First-principles data

Sr3Ga3Si2TaO14 [P321] by SevenNet-l3i5+D3(BJ) (machine-learned potential) → shear modulus (Hill average) 45.47 GPa, Young's modulus (Hill average) 118.5 GPa, elastic constant C11 146.7 GPa, elastic constant C12 65.32 GPa, elastic constant C13 74.23 GPa, elastic constant C33 189.1 GPa
ordered Hf0.5Zr0.5GeO4 [C2/m] by MACE-MPA-0 (machine-learned potential) → shear modulus (Hill average) 100.3 GPa, Young's modulus (Hill average) 256.9 GPa
Ga4AlN5 [R3m] by GFN1-xTB (tight binding) → shear modulus (Hill average) 53.81 GPa, Young's modulus (Hill average) 136.4 GPa, elastic constant C11 178.8 GPa, elastic constant C12 62.26 GPa, elastic constant C13 51.80 GPa, elastic constant C33 189.5 GPa
Ga3B3As2Sb4 [Cm] by PET-OMAD-S (machine-learned potential) → shear modulus (Hill average) 44.29 GPa, Young's modulus (Hill average) 111.1 GPa
NbFe2Al [Fm-3m], on the lattice of VFe2Al by MACE-MPA-0 (machine-learned potential) → shear modulus (Hill average) 166.2 GPa, Young's modulus (Hill average) 433.2 GPa, elastic constant C11 565.7 GPa, elastic constant C12 267.4 GPa, elastic constant C44 178.7 GPa, Poisson's ratio (Hill average) 0.303
AuCu3-type ScIn3 [Pm-3m] by DFT-PBEsol → shear modulus (Hill average) 27.13 GPa, Young's modulus (Hill average) 71.57 GPa, elastic constant C11 103.6 GPa, elastic constant C12 46.98 GPa, elastic constant C44 26.38 GPa, Poisson's ratio (Hill average) 0.319
Fe5Pt2Ni3 [P2/m] by PET-OMat-S (machine-learned potential) → shear modulus (Hill average) 84.42 GPa, Young's modulus (Hill average) 217.8 GPa, Poisson's ratio (Hill average) 0.290, longitudinal speed of sound in a polycrystal 5.022 km/s, transverse speed of sound in a polycrystal 2.733 km/s, elastic Debye temperature 391.9 K
ordered Ta0.5Nb0.5P [P-6] by PET-OMat-S (machine-learned potential) → shear modulus (Hill average) 27.23 GPa, Young's modulus (Hill average) 76.73 GPa, elastic constant C11 162.6 GPa, elastic constant C12 147.0 GPa, elastic constant C13 110.8 GPa, elastic constant C33 200.7 GPa
PbSi5C6 [P31m] by PET-OMAD-S+D3(BJ) (machine-learned potential) → shear modulus (Hill average) 151.1 GPa, Young's modulus (Hill average) 362.7 GPa, elastic constant C11 421.0 GPa, elastic constant C12 116.0 GPa, elastic constant C13 60.73 GPa, elastic constant C33 498.0 GPa
SnSi5 [P3m1] by GFN1-xTB (tight binding) → shear modulus (Hill average) 35.12 GPa, Young's modulus (Hill average) 91.34 GPa, elastic constant C11 124.9 GPa, elastic constant C12 51.40 GPa, elastic constant C13 45.92 GPa, elastic constant C33 151.6 GPa
ordered Si0.5Sn0.5 [P6_3/mmc] by GFN1-xTB (tight binding) → shear modulus (Hill average) 20.81 GPa, Young's modulus (Hill average) 56.77 GPa, elastic constant C11 94.07 GPa, elastic constant C12 62.17 GPa, elastic constant C13 48.49 GPa, elastic constant C33 122.6 GPa
ordered GaSe0.625S0.375 [P3m1] by PET-OMat-S+D3(BJ) (machine-learned potential) → shear modulus (Hill average) 20.68 GPa, Young's modulus (Hill average) 51.26 GPa, elastic constant C11 101.6 GPa, elastic constant C12 26.79 GPa, elastic constant C13 9.76 GPa, elastic constant C33 38.00 GPa